Computed values

* InGaZnO4 (amorphous, low density, 5.24 g/cm³), O atom (of a hydroxyl; neighbours Ga at 1.96 Å (which has 5 O), Zn at 1.98 Å (4 O); H at 0.968 Å; 0.97 Å from the defect) at interstitial H (charge -1; as a hydroxyl; nearest metals Ga at 2.4 Å, Zn at 2.5 Å, Ga at 3.1 Å, Ga at 3.6 Å and Zn at 3.6 Å): LAK on r2SCAN geometries (remark: such values missed their lab check; a learned potential made the glass; it may ionize in a larger cell; metals trap two of the electrons, and in HSE06 such forms are almost never as stable as charge +1; includes a lasting rearrangement of the glass; the sign means little, as η is near 1) C_Q (e²qQ/h) of ¹⁷O -6.58 MHz, η_Q 0.87